DFT results

According to PBE+D3(BJ), trigonal ZrSn₃S₄Se₄ (P3m1) ((0001) biaxial strain, ε∥ = +2.4%, ε⊥ = 0) has a conduction-band effective mass of 0.54 m_e.
At the PBEsol level, trigonal Y₂InN₃ (P3̄m1) (under 5 GPa pressure) shows an average volume per atom of 13.3 Å³/atom.
At the PBEsol level, monoclinic W₂NbMoGe₂Si₆ (Pm) (+1% isotropic strain within the (001) plane) shows an average volume per atom of 14.2 Å³/atom.
According to PBE, a sheet of HfZrSn₂S₈ has an electron affinity (EA) of 6.26 eV.